Hf1 Si4 Ti1(010) slab (#38), 7.2-Å-thick slab by DFT (PBE) → work function φ 4.53 eV
ε-Ag3Sn(100) slab, 4.8-Å-thick slab by AM05 → work function φ 4.30 eV
Al4 Co3(110) slab (#12), 10.9-Å-thick slab by DFT (PBEsol) → work function φ 4.45 eV
awaruite (Ni3Fe), (111)-oriented surface, 8.2-Å-thick slab by DFT (PBE) → work function φ 5.01 eV
C1 Hf1 N1 Ti1(11-20) slab (#160), 7.9-Å-thick slab by DFT (PBEsol) → work function φ 3.39 eV
hafnium(IV) telluride (HfTe2) (#164), atomically thin sheet, 5-layer by DFT (r2SCAN) → work function φ 4.85 eV
MnP (Pnma), (100) surface, 7.7 Å film by DFT (PBEsol) → work function φ 4.90 eV
Li (Fm-3m), (001) surface, 15.1 Å film by revPBE → work function φ 3.07 eV [measured: Li (phase not stated): work function 2.9 eV (polycrystal, flagged as not well substantiated, field emission)]